{"compound": "ScTaH2", "space_group": "Pmmm", "system": "-0.75% biaxial strain in the (001) plane", "method": "PET-OMat-S (machine-learned potential)", "energy relative to the unstrained cell [meV/atom]": 0.702, "mean in-plane stress, positive in tension [GPa]": -1.335}
{"compound": "WMo2Si6", "space_group": "#21", "system": "-2.4% uniaxial strain along [001]", "method": "DFT (PBE)", "energy relative to the unstrained cell [meV/atom]": 9.254, "uniaxial stress, positive in tension [GPa]": -9.266}
{"compound": "δ′-NbN", "space_group": "P63/mmc", "system": "-3% biaxial strain in the (11-20) plane, other dimensions held", "method": "DFT (r2SCAN)", "remark": "doubtful: it includes the strain energy of another functional's geometry", "energy relative to the unstrained cell [meV/atom]": 83.23}
{"compound": "Hg4Se3S", "space_group": "#215", "system": "+1.2% biaxial strain in the (001) plane", "method": "PBE+D3(BJ)", "energy relative to the unstrained cell [meV/atom]": 0.713, "mean in-plane stress, positive in tension [GPa]": 0.350}
{"compound": "BaYCu2O5", "space_group": "#123", "system": "-2.25% biaxial strain in the (001) plane", "method": "DFT (PBE)", "remark": "doubtful", "energy relative to the unstrained cell [meV/atom]": 13.75}
{"compound": "SrCaZrTiO6", "space_group": "P-42c", "system": "-1% uniaxial strain along [001]", "method": "r²SCAN+D3(BJ)-ATM", "energy relative to the unstrained cell [meV/atom]": 1.257, "uniaxial stress, positive in tension [GPa]": -3.270}
{"compound": "SnGe2SiO8", "space_group": "#47", "system": "+2% uniaxial strain along [010]", "method": "MACE-MPA-0+D3(BJ) (machine-learned potential)", "energy relative to the unstrained cell [meV/atom]": 4.733, "uniaxial stress, positive in tension [GPa]": 7.558}
{"compound": "CoNi2Si6", "space_group": "Immm", "system": "-1.5% biaxial strain in the (001) plane", "method": "PET-OMat-S (machine-learned potential)", "energy relative to the unstrained cell [meV/atom]": 3.924, "mean in-plane stress, positive in tension [GPa]": -3.403}
{"compound": "ZrPtSe4", "space_group": "#10", "system": "+1.12% shear strain between [001] and [010]", "method": "r²SCAN+rVV10", "energy relative to the unstrained cell [meV/atom]": 0.281, "shear stress [GPa]": 0.347}
{"compound": "thortveitite-type YDS", "system": "+1% uniaxial strain along [010]", "method": "DFT (PBE)", "energy relative to the unstrained cell [meV/atom]": 0.483, "uniaxial stress, positive in tension [GPa]": 1.135}
{"compound": "SnGeS4", "system": "sheet, +2% uniaxial strain in its plane, at right angles to a shortest lattice vector, other dimensions held", "method": "DFT (PBE)", "energy relative to the unstrained cell [meV/atom]": 3.200, "uniaxial stress, positive in tension [N/m]": 1.468}
{"compound": "spinel cadmium indium oxide", "system": "+1.5% uniaxial strain along [110], other dimensions held", "method": "WC", "energy relative to the unstrained cell [meV/atom]": 2.027, "uniaxial stress, positive in tension [GPa]": 3.069}